Formula, Symmetry, Functional, Main component Vzz of the EFG tensor at La [×10²¹ V/m²], Electric field gradient asymmetry η at the lanthanum nucleus, Size of the La NMR quadrupolar coupling CQ [MHz], Highest ν_NQR(La) [MHz], Main component Vzz of the EFG tensor at Si [×10²¹ V/m²], Electric field gradient asymmetry η at the silicon nucleus
La2Pt6SiSb, Pmmn, r2SCAN, -2.80, 0.85, 14.0, 2.76, -2.13, 0.56